According to TM, PtSi4C4Sn [#156] ((11-20) plane strained biaxially by +1%) has a mean atomic volume of 13 Å3/atom.
At the MACE-MPA-0 (machine-learned potential) level, ScSbO4 [#65] shows a B0 of 161 GPa.
According to r²SCAN+D3(BJ), Bi4S3SeTe2 [#160] (remark: without LO-TO splitting) has a highest-frequency Γ mode without LO–TO splitting of 241 1/cm.
At the hybrid DFT (HSE06) level, Zn6Te5O [#6] shows an E_form of -0.6 eV/atom.
According to vdW-DF-cx, In2Ga3AsBi4 [#160] (remark: doubtful: it includes the strain energy of another functional's geometry) has an E_form of 0.1 eV/atom.
At the HSEsol level, Mo4WRu3 [#139] shows a density of states within about 0.2 eV of the Fermi energy of 0.974 states/eV per atom.
According to rVV10, P2Se [#11] ((001) plane strained biaxially by -1.5%) has an E_strained − E_unstrained of 3.326 meV per atom and an average of the two in-plane principal stresses (tension taken as positive) of -1.635 GPa.
At the DFT (PBEsol) level, LuSc2F9 [#148] shows a hole effective mass (harmonic mean over directions) of 3.630 m_e, a Hill-averaged shear modulus GH of 38.25 GPa, a Hill-averaged Young's modulus of 98.76 GPa, a maximum zone-centre phonon frequency ω_max of the modelled cell of 563.5 1/cm, a Poisson's ratio (Voigt–Reuss–Hill average) of 0.291 and a vL (polycrystal) of 5.201 km/s.